Simulation summary

| Formula | System | Functional | Remark | Sole stable charge state within the Si0.75Ge0.25 band gap [e] |
|---|---|---|---|---|
| unbroken Si–Si bond near the interface of SiO2 with relaxed Si0.75Ge0.25(001) | depth in Si0.75Ge0.25 = 1.3 Å relative to interface 2, first-shell neighbours 2×O, 2×Si | r2SCAN | one site in one model; shallow levels aren't counted | 0.00 |